Computed values

cubic LiMg2Sb (Fm-3m, no. 225); r2SCAN meta-GGA; atomic volume 23 Å3/atom